Calculated properties

formula  space group  theory  total magnetic moment per atom [Bohr magnetons per atom]
Ti8Nb2CrSb5  I422  r²SCAN  0.00
In2Eu2Sr2N  I41/amd  r2SCAN+rVV10  0.00
SrLa2Cu6  P6/mmm  LDA  0.00
YSb3O9  P21/m  r²SCAN  0.00